DFT results

Zn in 250 nm of Ga17In19N36, doped to 1e17 cm⁻³ was studied in VASP (PBE+U), where its log₁₀ of the Shockley-Read-Hall (SRH) carrier lifetime equals -5.31 s and its solar cell efficiency η equals 16.2 %.